Simulation summary

According to r2SCAN meta-GGA, Pd$_3$Ca in Pm$\bar{3}$m has an ω$_p$ of 4.34 eV, a √⟨v_F²⟩ of 4.17 ×10⁵ m/s and a product of resistivity and mean free path of 13.6 ×10⁻¹⁶ Ω m².

According to r2SCAN meta-GGA, La2WCrC3 in Cm has an ω$_p$ of 1.96 eV, a √⟨v_F²⟩ of 2.26 ×10⁵ m/s, a product of resistivity and mean free path of 31.2 ×10⁻¹⁶ Ω m², a lowest Drude plasma frequency of 1.50 eV, a highest plasma frequency ω$_p$ in any direction of 2.42 eV and an electrical resistivity times electron mean free path (ρ·λ) for transport along the best axis of 21.1 ×10⁻¹⁶ Ω m².

According to r2SCAN meta-GGA, Y10Ga3Si3 in P-62m has an ω$_p$ of 1.33 eV, a √⟨v_F²⟩ of 1.96 ×10⁵ m/s, a product of resistivity and mean free path of 59.5 ×10⁻¹⁶ Ω m², a lowest Drude plasma frequency of 0.94 eV, a highest plasma frequency ω$_p$ in any direction of 1.49 eV and an electrical resistivity times electron mean free path (ρ·λ) for transport along the best axis of 47.1 ×10⁻¹⁶ Ω m².

At the r2SCAN+rVV10 level, Pd$_2$CsCl$_8$ in P2/m shows an ω$_p$ of 2.60 eV, a √⟨v_F²⟩ of 8.50 ×10⁵ m/s, a product of resistivity and mean free path of 61.7 ×10⁻¹⁶ Ω m², a lowest Drude plasma frequency of 0.11 eV, a highest plasma frequency ω$_p$ in any direction of 4.50 eV and an electrical resistivity times electron mean free path (ρ·λ) for transport along the best axis of 20.6 ×10⁻¹⁶ Ω m².

At the r2SCAN meta-GGA level, ZrPtIn in P-62c shows an ω$_p$ of 1.51 eV, a √⟨v_F²⟩ of 2.10 ×10⁵ m/s, a product of resistivity and mean free path of 49.1 ×10⁻¹⁶ Ω m², a lowest Drude plasma frequency of 1.03 eV, a highest plasma frequency ω$_p$ in any direction of 2.17 eV and an electrical resistivity times electron mean free path (ρ·λ) for transport along the best axis of 27.1 ×10⁻¹⁶ Ω m².

At the r2SCAN meta-GGA level, PrRhSn in P-62m shows an ω$_p$ of 2.85 eV, a √⟨v_F²⟩ of 2.96 ×10⁵ m/s, a product of resistivity and mean free path of 20.3 ×10⁻¹⁶ Ω m², a lowest Drude plasma frequency of 2.62 eV, a highest plasma frequency ω$_p$ in any direction of 3.27 eV and an electrical resistivity times electron mean free path (ρ·λ) for transport along the best axis of 15.3 ×10⁻¹⁶ Ω m².

At the r2SCAN meta-GGA level, ordered BaIn$_{0.5}$Al$_{0.5}$ in Imm2 shows an ω$_p$ of 3.15 eV, a √⟨v_F²⟩ of 4.56 ×10⁵ m/s, a product of resistivity and mean free path of 23.5 ×10⁻¹⁶ Ω m², a lowest Drude plasma frequency of 2.24 eV, a highest plasma frequency ω$_p$ in any direction of 3.88 eV and an electrical resistivity times electron mean free path (ρ·λ) for transport along the best axis of 15.8 ×10⁻¹⁶ Ω m².

At the r2SCAN meta-GGA level, Zn$_5$Ni$_3$ in I4/mmm shows an ω$_p$ of 5.18 eV, a √⟨v_F²⟩ of 5.84 ×10⁵ m/s, a product of resistivity and mean free path of 12.9 ×10⁻¹⁶ Ω m², a lowest Drude plasma frequency of 5.13 eV, a highest plasma frequency ω$_p$ in any direction of 5.29 eV and an electrical resistivity times electron mean free path (ρ·λ) for transport along the best axis of 12.6 ×10⁻¹⁶ Ω m².

According to r2SCAN meta-GGA, Hf4W2Al3C3 in C2/c has an ω$_p$ of 2.67 eV, a √⟨v_F²⟩ of 3.79 ×10⁵ m/s, a product of resistivity and mean free path of 28.4 ×10⁻¹⁶ Ω m², a lowest Drude plasma frequency of 1.89 eV, a highest plasma frequency ω$_p$ in any direction of 3.24 eV and an electrical resistivity times electron mean free path (ρ·λ) for transport along the best axis of 20.1 ×10⁻¹⁶ Ω m².

According to r2SCAN meta-GGA, Y$_8$Si$_5$As in I$\bar{4}$ has an ω$_p$ of 1.60 eV, a √⟨v_F²⟩ of 1.70 ×10⁵ m/s, a product of resistivity and mean free path of 35.4 ×10⁻¹⁶ Ω m², a lowest Drude plasma frequency of 1.55 eV, a highest plasma frequency ω$_p$ in any direction of 1.70 eV and an electrical resistivity times electron mean free path (ρ·λ) for transport along the best axis of 32.2 ×10⁻¹⁶ Ω m².

According to r2SCAN+rVV10, VZrTe$_4$ in P2/m has an ω$_p$ of 2.54 eV, a √⟨v_F²⟩ of 4.47 ×10⁵ m/s, a product of resistivity and mean free path of 37.7 ×10⁻¹⁶ Ω m², a lowest Drude plasma frequency of 2.07 eV, a highest plasma frequency ω$_p$ in any direction of 2.80 eV and an electrical resistivity times electron mean free path (ρ·λ) for transport along the best axis of 32.7 ×10⁻¹⁶ Ω m².

At the r2SCAN meta-GGA level, AlHfIr$_2$ in I4/mmm shows an ω$_p$ of 5.31 eV, a √⟨v_F²⟩ of 9.62 ×10⁵ m/s, a product of resistivity and mean free path of 16.8 ×10⁻¹⁶ Ω m², a lowest Drude plasma frequency of 1.34 eV, a highest plasma frequency ω$_p$ in any direction of 9.00 eV and an electrical resistivity times electron mean free path (ρ·λ) for transport along the best axis of 5.87 ×10⁻¹⁶ Ω m².

At the r2SCAN meta-GGA level, Cr$_7$Se$_8$ in C2/m shows an ω$_p$ of 1.84 eV, a √⟨v_F²⟩ of 2.63 ×10⁵ m/s, a product of resistivity and mean free path of 42.8 ×10⁻¹⁶ Ω m², a lowest Drude plasma frequency of 1.62 eV, a highest plasma frequency ω$_p$ in any direction of 2.13 eV and an electrical resistivity times electron mean free path (ρ·λ) for transport along the best axis of 32.9 ×10⁻¹⁶ Ω m².

According to r2SCAN meta-GGA, Hf$_4$AuS$_8$ in F$\bar{4}$3m has an ω$_p$ of 2.43 eV, a √⟨v_F²⟩ of 4.30 ×10⁵ m/s and a product of resistivity and mean free path of 36.6 ×10⁻¹⁶ Ω m².

At the r2SCAN meta-GGA level, Nb4FeSi in I422 shows an ω$_p$ of 2.05 eV, a √⟨v_F²⟩ of 1.77 ×10⁵ m/s, a product of resistivity and mean free path of 23.1 ×10⁻¹⁶ Ω m², a lowest Drude plasma frequency of 2.04 eV, a highest plasma frequency ω$_p$ in any direction of 2.05 eV and an electrical resistivity times electron mean free path (ρ·λ) for transport along the best axis of 22.6 ×10⁻¹⁶ Ω m².

According to r2SCAN meta-GGA, Au$_6$MgGe in I4/mmm has an ω$_p$ of 6.32 eV, a √⟨v_F²⟩ of 9.43 ×10⁵ m/s, a product of resistivity and mean free path of 12.2 ×10⁻¹⁶ Ω m², a lowest Drude plasma frequency of 5.60 eV, a highest plasma frequency ω$_p$ in any direction of 6.65 eV and an electrical resistivity times electron mean free path (ρ·λ) for transport along the best axis of 11.5 ×10⁻¹⁶ Ω m².